1. hexagonal HfAu5 in P-62m, no. 189: DFT-PBEsol (remark: without LO-TO splitting) highest optical phonon frequency at Γ 143 cm⁻¹
2. orthorhombic RaMg2S2O in Immm, no. 71: TASK conduction-band effective mass 0.46 m_e
3. rhombohedral Zn2Mg2SeTe3 in R3m, no. 160: PET-OMat-S (machine-learned potential) volume 30.1 Å³/atom
4. rhombohedral Cs2Na2HgP2 in R-3m, no. 166: BLYP+D3(BJ) formation energy per atom -0.40 eV atom⁻¹
5. Cs2MoO2S2 in C2/c: DFT (LDA) (remark: doubtful: it relaxed to a cell whose proportions differ from the given one's by over 8%) volume 25.3 Å³/atom
6. monoclinic Cu2MnSnSSe3 in Cm, no. 8: DFT-PBEsol formation energy per atom -0.30 eV atom⁻¹
7. hexagonal Mg3CuNi2In3 in P-62m, no. 189: DFT-r2SCAN formation energy per atom -0.10 eV atom⁻¹
8. Sc2AuAl3 in R-3m: BEEF-vdW volume 18.2 Å³/atom